First-principles data

[r²SCAN] Gd3O4F (I-4m2): computed least direct gap = 2.35 eV